Computed values

Task: estimate the PBE0-D3(BJ) result for the gas-phase reaction FeCpCl(CO)2 → FeCp(CO)2 + Cl.
Answer: BDE at 298 K 280.5 kJ/mol and entropy change of the reaction at 298 K and 1 bar 143 J/(mol K)

Task: estimate the transition-state theory with Eckart tunneling on PBE0-D3(BJ)//ωB97X-D3(BJ) result for BCl3 + SiH3 → BCl2 + SiH3Cl (abstraction, gas phase).
Answer: log10(k∞/cm³ molecule⁻¹ s⁻¹) at 100 °C -18.7, log10(k∞/cm³ molecule⁻¹ s⁻¹) at 200 °C -17.5, log10(k∞/cm³ molecule⁻¹ s⁻¹) at 300 °C -16.7 and log10(k∞/cm³ molecule⁻¹ s⁻¹) at 400 °C -16.1

Q: What does rev-vdW-DF2 give for CH3Br(ads) → CH3(ads) + Br(ads) on TiSi(210) (Si termination, b < c < a setting)?
A: The C-Br separation at the saddle point for the dissociating bond is 2.51 Å, the rigid-slab imaginary frequency at the first-order saddle point, given as a positive number is 337 cm-1, the Bader charge on the adsorbate in the transition state (net) is -0.38 e and the ZPE correction to Ea,fwd is -0.07 eV.

Q: What does ωB97X-D3(BJ) give for the transition state of the gas-phase ligand exchange Ir(acac)(CO)2 + Zn(C2H5)2 → Ir(C2H5)(CO)2 + Zn(C2H5)(acac) (singlet path; acac: acetylacetonate)?
A: The incipient Zn–O bond distance is 3.30 Å and the Mayer bond order of the developing zinc–oxygen bond is 0.00.

Q: What does harmonic transition-state theory on RPBE//rev-vdW-DF2 give for CH2CCCHCHCH* → CH2CCCHCHC* + H* on Al/Ir-terminated IrAl(110)?
A: The log₁₀ of the forward rate constant kf (s⁻¹) at 200 °C is 5.5, the log₁₀ of the forward rate constant kf (s⁻¹) at 300 °C is 6.9, the log₁₀ of the forward rate constant kf (s⁻¹) at 400 °C is 7.9 and the log10 of the reverse rate constant in s⁻¹ at 300 °C, per site at unit coverages is 6.6.

Task: estimate the r²SCAN result for a complex of a lithium substitutional on aluminum and a nitrogen monovacancy in aluminum nitride (AlN) (lowest-energy configuration for each charge state) (remark: not checked against measurements).
Answer: lowest principal elastic dipole moment at charge +1 and EF = Ev (positive sign: defect expands the lattice) 8.2 eV, intermediate principal value of the force dipole tensor (elastic dipole, positive for dilation of the crystal) in the +1 charge state, EF at the valence band top 10.2 eV and P_max(q = +1, EF = E_VBM), largest eigenvalue of the elastic dipole tensor (positive = expansion) 13.3 eV

Q: What does HISS give for a cadmium substitutional on hafnium in monoclinic hafnia (total spin moment of 2 μB in the +2 charge state and 1 μB in the +1 charge state) (remark: the same atoms are lower as another defect; such values missed their lab check)?
A: The Franck–Condon relaxation energy in charge state +2 after a vertical transition from charge state +1 is 1.26 eV, the Huang–Rhys factor for lattice relaxation after the charge-state change +1 → +2, evaluated in charge state +2 is 40, the effective phonon frequency ħΩ for charge state +2 in the +2/+1 configuration coordinate diagram is 27 meV, the Franck–Condon relaxation energy in charge state +1 after a vertical transition from charge state +2 is 1.40 eV, the Huang–Rhys factor for lattice relaxation after the charge-state change +2 → +1, evaluated in charge state +1 is 41 and the effective phonon frequency ħΩ for charge state +1 in the +2/+1 configuration coordinate diagram is 30 meV.

Task: estimate the a mean-field microkinetic model on optB88-vdW//rev-vdW-DF2 (worse than guessing on published processes) result for thermal ALD of CoSi on Co/Si-terminated CoSi(100) from CoH(PF3)4, then SiH3Cl (doses: 10 Pa for 2 s then 100 Pa for 10 s, with 5 s purges) (remark: this model missed its lab check; growth from the precursor alone may be false; no growth of CoSi, with solid CoP favoured; that may be false, as this functional puts deposition too far uphill; not yet steady).
Answer: net GPC (Co, 100 °C) 0.0071 atoms/nm² and net GPC (Si, 100 °C) 0.00 atoms/nm²

Task: estimate the r2SCAN+rVV10//rev-vdW-DF2 result for MoOF* → MoF* + O* on Mo(111) (remark: the same calculation in rev-vdW-DF2 missed its lab check).
Answer: barrier height from the adsorbed reactant to the transition state 0.88 eV

Task: estimate the r2SCAN ΔSCF on r2SCAN+rVV10 geometries result for a surface Zn atom (bonded to 3 O; 1.2 Å below the adsorbate-free surface's top heavy atom) beside intact adsorbed SiMe3(NHSiMe3) on pristine surface of amorphous InGaZnO4 (0.86 nm⁻² coverage) (remark: its lab check passed, but had no case like this; one small patch, and a learned potential made the glass; its calibration, in a metal, may not carry over; a bond of the surface opens).
Answer: Zn 2p3/2 core-electron binding energy (CEBE) from the adsorbate-free substrate's vacuum level on a scale anchored to one measured line 1027.44 eV

Q: What does ωB97M-V//ωB97X-D3(BJ) give for the gas-phase dissociation Ru(CO)4(NCMe)⁻ (in loosely held pieces) → Ru(CO)3(NCMe)⁻ + CO (NCMe: acetonitrile) (remark: not checked against measurements)?
A: The fragmentation energy at 0 K is 1.87 eV.

Task: estimate the HSE06 on r2SCAN geometries result for InGaZnO4 (R3m) with Zr on 25% of the Zn sites (3.1×10²¹ cm⁻³) (crystal with Ga and Zn in separate layers, periodic array of neutral dopants, at the undoped r2SCAN lattice, no spin-orbit coupling) (remark: not checked against measurements).
Answer: penetration of the Fermi level into the conduction band of the impurity-free host with as many electrons in a uniform positive background 2.959 eV